DFT results

formula  symmetry  method  result
LaPdAs (lanthanum palladium arsenide)  P6$_3$/mmc  MGGAC  DOS within ~0.2 eV of E$_F$ 0.434 states/eV per atom
ordered BeCl$_{1.5}$I$_{0.5}$  Cm  PBEsol+D3(BJ)  calculated largest energy gap near the Fermi level 5.602 eV; calculated electronic gap between occupied and empty levels 5.602 eV